When the reaction O-H* + Hf(MeCp)2Me(OMe) → O-Hf(MeCp)2Me* + MeOH (Hf(MeCp)2Me(OMe) = methoxo(methyl)bis(methylcyclopentadienyl)hafnium) at a full inhibitor layer of butylphosphonic acid (bound by BuPO3H2 + OH* → PC4H10O3* + H2O; 3.4 per nm²), less one molecule per cell, on amorphous SiO<sub>2</sub> with 4.1 OH/nm² (surface cell area 1.45 nm²) is calculated with optB88-vdW//r2SCAN+rVV10 (remark: not checked against measurements; a spectator ligand has slipped on or left its metal; from a constrained structure, not a true saddle; one patch of a glass that a learned potential made; the slab has a lower form), the transition-state energy (relative to the separated reactants) is 0.13 eV, the activation barrier (from the adsorbed state) is 1.42 eV and the shift of the transition-state energy by the inhibitor (inhibited less uninhibited surface, each at its best site) is 1.30 eV.